First-principles data

r²SCAN gives iridium replacing cobalt in C15 TiCo2 (Fd-3m) (1 in 16) a unit-cell parameter a of 6.624 Å, a mean dopant-site bond length (CN = 6) of 2.412 Å and a relative change in volume per atom of 2.069 %.